Simulation summary

| crystal | space group | functional | remark | formation energy per atom [eV per atom] |
|---|---|---|---|---|
| Ba3CoO6 | C2/m, no. 12 | GGA-PBEsol | - | -1.9 |
| HfPd2P2 | P-3m1, no. 164 | GGA-PBEsol | - | -0.8 |
| TaV2C2 | R-3m, no. 166 | r²SCAN | - | -0.6 |
| HfTiNi2W2 | Imm2 | optB86b-vdW | doubtful: it includes the strain energy of another functional's geometry | -0.1 |